HfSn₂Ti₃ in Amm2, no. 38 was studied in PET-OMAD-S (machine-learned potential), where its Ti₂Sn–Hf₂Sn mixing energy (P63/mmc endmembers as reference) equals 54.78 meV per atom.